First-principles data

Task: estimate the GGA-PBEsol result for Si3Ge2C3 in No. 42.
Answer: calculated band gap 0.42 eV

Task: estimate the HSE06@PBE result for the (11-20) surface of Cd2SSe in P3m1 (6.3 Å film).
Answer: calculated band gap 2.74 eV